First-principles data

crystal & space group & theory & n(0) & electronic part of the relative permittivity (εel) & refractive index at 589 nm & optical birefringence (λ → ∞) & birefringence Δn at 589 nm & Abbe no. \\
\hline
LiSrTeI & R-3m & r²SCAN+rVV10 shifted to the HSE06 gap & 2.08 & 4.32 & 2.17 & 0.006 & 0.010 & 16 \\